Calculated properties

θ-alumina, nearest-neighbor Hf_Al–V_Al pair, charge 0, spin 1, on the Al site with 4 O at a mean 1.77 Å and the Al site with 4 O at a mean 1.77 Å, about Cs symmetry, nucleus: Al with 4 O at 1.75 to 1.79 Å, 3.17 Å from the atom with the most spin, mean of 2 alike
functional: HSE06 hybrid DFT
remark: the ground state is unsure; the isotropic part lacks core polarization
isotropic ²⁷Al HFCC: -1.76 MHz
b(²⁷Al) = (A∥ − A_iso)/2: 0.25 MHz

wurtzite aluminum nitride (space group P63mc), nearest-neighbor Hf_Al–Y_Al pair, charge -1, spin 1, about Cs symmetry, nucleus: Al with 4 N at 1.80 to 1.92 Å, 3.27 Å from the atom with the most spin, mean of 2 alike
functional: DD-PBE0 on HSE06 geometries
remark: the isotropic part lacks core polarization
isotropic ²⁷Al HFCC: 17.2 MHz
b(²⁷Al) = (A∥ − A_iso)/2: 0.87 MHz